compound & space group & functional & result & measured \\
\hline
ordered ZnTe0.2Se0.8 & R3m & r²SCAN & powder SHG coefficient 24.1 pm/V; d_max for E(2ω) ∥ E(ω) 35.6 pm/V; Miller's delta 0.126 pm/V & - \\
BaSrZnP2 & Cmc21 & r²SCAN & powder SHG coefficient 7.48 pm/V; d_max for E(2ω) ∥ E(ω) 13.1 pm/V; Miller's delta 0.016 pm/V & - \\
CsXeF7 & P213 & r²SCAN & powder SHG coefficient 0.26 pm/V; d_max for E(2ω) ∥ E(ω) 0.35 pm/V; real part of the refractive index 1.56; Miller's delta 0.087 pm/V & - \\
Ta2Ru3Sn2 & R3m & r²SCAN & powder SHG coefficient 97.5 pm/V; d_max for E(2ω) ∥ E(ω) 230 pm/V; Miller's delta 0.007 pm/V & - \\
Sr4SnS5 & I4 & r²SCAN & powder SHG coefficient 7.06 pm/V; d_max for E(2ω) ∥ E(ω) 11.7 pm/V; Miller's delta 0.082 pm/V & - \\
ye'elimite (Ca4Al6O12(SO4)) & I-43m & r²SCAN & powder SHG coefficient 0.31 pm/V; d_max for E(2ω) ∥ E(ω) 0.42 pm/V; real part of the refractive index 1.599; Miller's delta 0.082 pm/V & Ca4Al6O12(SO4) (cubic): refractive index 1.568 \\
chalcopyrite-type CuPN2 & - & r²SCAN & powder SHG coefficient 4.74 pm/V; d_max for E(2ω) ∥ E(ω) 6.47 pm/V; Miller's delta 0.036 pm/V & - \\
BaMgO2 & P3121 & r²SCAN & powder SHG coefficient 1.74 pm/V; d_max for E(2ω) ∥ E(ω) 2.52 pm/V; Miller's delta 0.126 pm/V & - \\